First-principles data

r2SCAN+U run on orthorhombic Ni4Nb2O9 (Pbcn, orthorhombic), (001)-oriented surface, a half layer of Ni termination above O, from the bulk band edges finished: ionization energy = 4.76 eV
HSE run on Rb2ZnBr4 (P21/c, monoclinic), (001)-oriented surface, Br termination above Rb, from the bulk band edges finished: ionization energy = 6.85 eV
r2SCAN+rVV10 run on chalcopyrite In0.5Ga0.5Sb, (101)-oriented surface, a half layer of Sb termination above In, from the bulk band edges finished: ionization energy = 4.51 eV
r²SCAN run on half-Heusler YNiBi, (110)-oriented surface, YNiBi termination above YNiBi, from the bulk band edges finished: ionization energy = 3.60 eV
HSE run on Cu3VSe4 (P-43m, cubic), (100)-oriented surface, a half layer of Cu termination above 2 Se, from the bulk band edges finished: ionization energy = 4.87 eV
r2SCAN+U+rVV10 run on CrF5 (Pbcm, orthorhombic), (100)-oriented surface, F termination above 2 F, from the bulk band edges finished: ionization energy = 9.25 eV
HSE run on CuAlTeSe (Cc, monoclinic), (11-1)-oriented surface, Cu termination above Se and Cu, from the bulk band edges finished: ionization energy = 5.55 eV
HSE run on IrSbS (Pca21, orthorhombic), (001)-oriented surface, Sb termination above Ir, from the bulk band edges finished: ionization energy = 6.16 eV
r²SCAN run on Ag2O3 (Fdd2), (111) surface, ending in O over AgO, from the bulk band edges finished: ionization energy = 7.16 eV
r2SCAN+U run on BaCo2(AsO4)2 (R-3), (01-15) surface, ending in O over O, from the bulk band edges finished: ionization energy = 7.00 eV
HSE run on NaBaPdH3 (P63/mmc), (10-10) surface, ending in BaPdH over 2 H, from the bulk band edges finished: ionization energy = 3.52 eV
r²SCAN run on wolframite-type GaTaO4, (111)-oriented surface, O termination above O and O, from the bulk band edges finished: ionization energy = 7.94 eV